Calculated properties

1. 3C-SiC, Co_Si, 3C polytype, charge -2, spin 3/2, about Td symmetry, nucleus: C with 4 Si at 1.88 to 1.89 Å, 5.66 Å from the atom with the most spin, mean of 4 alike: DD-PBE0 on HSE06 geometries ¹³C isotropic hyperfine parameter a_iso 0.62 MHz, dipolar ¹³C hyperfine coupling constant T (A∥ = a_iso + 2T) 0.08 MHz, net unpaired spin inside the atomic Voronoi polyhedron 0.001 electrons
2. cubic diamond (C), N_C-Al_C, charge -1, spin 1/2, about Cs symmetry, nucleus: C with 4 C at 1.52 to 1.56 Å, 4.17 Å from the atom with the most spin, mean of 2 alike: PBEsol on HSE06 geometries ¹³C isotropic hyperfine parameter a_iso 14.6 MHz, dipolar ¹³C hyperfine coupling constant T (A∥ = a_iso + 2T) 0.91 MHz, net unpaired spin inside the atomic Voronoi polyhedron 0.011 electrons